Calculated properties

- V_O + Cl near the interface of o-Hf$_{0.5}$Zr$_{0.5}$O$_2$(100) on amorphous Al$_2$O$_3$, in the amorphous Al$_2$O$_3$, 0.0 Å away from interface 1: HISS (remark: one site in one model; a metastable level in HSE06; the same calculation in HSE06 missed its lab check) position of the +1/0 level above the valence-band top of orthorhombic Hf$_{0.5}$Zr$_{0.5}$O$_2$ 5.85 eV, position of the 0/-1 level above the valence-band top of orthorhombic Hf$_{0.5}$Zr$_{0.5}$O$_2$ 6.08 eV
- interstitial O near the interface of orthorhombic Hf0.5Zr0.5O2(100) on amorphous SiO2, 1.2 Å into the amorphous SiO2 from interface 1, bonded to 1 O + 1 Si at charge +2, bonded to 1 Hf + 1 Si at charge -2: r²SCAN (remark: one site in one model; includes a wider rearrangement of the stack; the defect moves or rebonds away from this site; its depth differs with its charge; the same calculation in HSE06 missed its lab check) position of the +1/0 level above the valence-band top of orthorhombic Hf$_{0.5}$Zr$_{0.5}$O$_2$ 0.95 eV